Calculated properties

1. tetragonal Ti₆C₂N (001) surface in P4₂/mnm, 9.2 Å thick: HSE06 near-Fermi-level density of states (DOS, window half-width ≈ 0.2 eV) 0.522 states/eV per atom
2. orthorhombic intermetallic V₅Cu (010) surface in Cmmm, 18.0 Å thick: vdW-DF-cx near-Fermi-level density of states (DOS, window half-width ≈ 0.2 eV) 1.442 states/eV per atom